DFT results

Formula & Symmetry & Case & Theory & Remark & Result & experiment \\
\hline
rhombohedral Ag$_4$LiI$_5$ & R$\bar{3}$m, rhombohedral & - & r²SCAN & - & lowest optical phonon at the zone centre (negative if imaginary) 22.63 cm⁻¹ & - \\
tetragonal ScPd$_2$Cu & I4/mmm, tetragonal & - & HISS+SOC & - & density of states within about 0.2 eV of the Fermi level 0.242 states/eV per atom; mean Fermi velocity 8.693 10⁵ m/s & - \\
Sc2HfWO & P4/mmm & - & LAK & doubtful: it includes the strain energy of another functional's geometry & energy of formation -1.07 eV per atom & - \\
monoclinic BiRhI$_6$ & C2, monoclinic & - & rVV10 & - & shear modulus (Hill average) 6.45 GPa; Young's modulus (Hill average) 16.95 GPa; Poisson's ratio (Hill average) 0.313 & - \\
zinc-blende ZnS & - & +1% equibiaxial strain in (111), other strain components zero & GGA-PBEsol & - & calculated smallest direct gap 1.972 eV & unstrained ZnS (sphalerite, F-43m): band gap 3.6 eV (at Γ) \\
hexagonal CaCuB & P$\bar{6}$m2, hexagonal & - & r2SCAN+rVV10 & - & energy of formation 0.13 eV per atom & - \\
orthorhombic SrAl$_2$Te$_4$ & Cccm, orthorhombic & - & r2SCAN+D3(BJ)-ATM & - & energy of formation -1.00 eV per atom & - \\
RuLiZn2 & Fm-3m & - & r²SCAN & - & density of states within about 0.2 eV of the Fermi level 0.433 states/eV per atom; Drude plasma energy (mean over directions) 5.399 eV; resistivity times mean free path, ρλ (mean over directions) 10.47 10⁻¹⁶ Ω m² & - \\
D03 Cu$_3$Al & - & uniaxially strained by +0.75% along [111] & EAM (force field) & - & volume 11.3 Å³ per atom & - \\
triclinic AgMnInTe$_3$ & P1, triclinic & biaxial ε$_∥$ = +1.5%, (100) plane & PET-OMat-S (machine-learned potential) & - & volume 34.2 Å³ per atom & - \\
SrZnOTe & P63mc & - & PET-OMAD-S (machine-learned potential) & without LO-TO splitting & top optical phonon 557 cm⁻¹ & - \\
hexagonal NaBeP & P$\bar{6}$m2, hexagonal & - & LDA & - & hole mass (harmonic mean over directions) 0.566 m_e; shear modulus (Hill average) 36.82 GPa; Young's modulus (Hill average) 91.02 GPa; elastic constant C11 189.4 GPa; elastic constant C12 44.39 GPa & - \\